1. Si2N2O [Imm2]: DFT-PBEsol formation enthalpy -1.74 eV per atom; vs observed: Si2N2O (sinoite, Cmc21): formation enthalpy = -925 kJ/mol (298.15 K)
2. tetragonal GeTiO4 [I41md]: rSCAN (remark: doubtful: it includes the strain energy of another functional's geometry) formation enthalpy -2.52 eV per atom
3. Hg4SSe2Te [Cm]: PET-OMAD-S (machine-learned potential) formation enthalpy -0.17 eV per atom
4. tetragonal Cs2InGaSe4 [I-42m]: DFT (LDA) formation enthalpy -0.92 eV per atom
5. orthorhombic Zr2SiGe [Immm]: PET-OMAD-S (machine-learned potential) formation enthalpy -0.65 eV per atom
6. MgSnO2 [Pmc21]: DFT-PBEsol formation enthalpy -1.96 eV per atom
7. monoclinic Y3In2Al3N8 [Cm]: DFT-PBEsol formation enthalpy -1.00 eV per atom
8. trigonal Al3NPAs [P3m1]: DFT-PBEsol formation enthalpy -0.49 eV per atom